Computed values

Y4ZnTe3 in Cmmm; r2SCAN+rVV10; electronic DOS at the Fermi energy: 0.33 per eV per atom
Pt3CuAg2 in P-3m1; r2SCAN; electronic DOS at the Fermi energy: 0.39 per eV per atom
Rb3InNp3S8 in R-3m; r2SCAN+rVV10; electronic DOS at the Fermi energy: 0.21 per eV per atom
Pt2MnIn in Pmmn; r2SCAN; electronic DOS at the Fermi energy: 0.25 per eV per atom
La2AgSb in P4/mmm; r2SCAN+rVV10; electronic DOS at the Fermi energy: 0.68 per eV per atom
ScZrPt4Si2 in Amm2; r2SCAN; electronic DOS at the Fermi energy: 0.29 per eV per atom
La4BiSb2P in P2/m; r2SCAN+rVV10; electronic DOS at the Fermi energy: 0.068 per eV per atom
Ag7Au5 in Pmm2; r2SCAN; electronic DOS at the Fermi energy: 0.26 per eV per atom